[r²SCAN on HSE06 geometries] C (carbon) [No. 227], O-O pair (O_C–O_C), charge -1, spin 1/2, about Cs symmetry, nucleus: C with 4 C at 1.53 to 1.55 Å, 2.33 Å from the atom with the most spin, mean of 2 alike (remark: in a test radical the isotropic part was over 25% off the all-electron value): ¹³C isotropic hyperfine parameter a_iso = 44.6 MHz, ¹³C anisotropic hyperfine parameter b (A∥ = a + 2b) = 3.99 MHz
[DD-PBE0 on HSE06 geometries] 4H-silicon carbide, Cl-Ti pair (Cl_C–Ti_Si), 4H polytype, charge -1, spin 1, on the quasi-cubic site of C and the quasi-cubic site of Si, about Cs symmetry, nucleus: C with 4 Si at 1.87 to 1.89 Å, 4.04 Å from the atom with the most spin, mean of 2 alike: ¹³C isotropic hyperfine parameter a_iso = 8.80 MHz, ¹³C anisotropic hyperfine parameter b (A∥ = a + 2b) = 0.46 MHz, integrated spin magnetization in the atom's Voronoi volume = 0.011 electrons